DFT results

| crystal | space group | case | functional | remark | result |
|---|---|---|---|---|---|
| HfZrSe₂Te₂ | P2/m, No. 10 | substitutional I on the Te site, sublattice concentration 1/8 | r2SCAN+rVV10 | - | DOS within ~0.4 eV of E_F 0.279 states/eV per atom |
| vacancy-ordered double perovskite Cs₂SnCl₆(111) surface | - | d_slab = 12.4 Å | r2SCAN meta-GGA | - | surface energy γ 0.08 J/m² |
| GeSb₂STe₃ | R3m, No. 160 | 2D form, 1-layer-thick film | HSE06 hybrid DFT | doubtful | VBM depth below vacuum 5.15 eV |
| TaWSi₄ | Cmmm, No. 65 | - | DFT (PBEsol) | - | V/N 13.9 Å³ per atom |
| InAl₂AsBi₂(010) surface | Cm, No. 8 | d_slab = 8.9 Å | DFT (PBE) | - | VBM depth below vacuum 4.46 eV |
| Ti₃MoN₂ | Imm2, No. 44 | - | PET-OMat-S (machine-learned potential) | - | V/N 12.5 Å³ per atom |
| Ga₃Al₂P₄As(11-20) surface | R3m, No. 160 | d_slab = 3.9 Å | SevenNet-l3i5 (machine-learned potential) | - | surface energy γ 0.62 J/m² |
| GaAl₅N₆ | Cm, No. 8 | neutral Al interstitial, 36-atom simulation cell | AM05 | - | net spin magnetisation per cell 1 μ_B; maximum local spin moment 0.109 μ_B |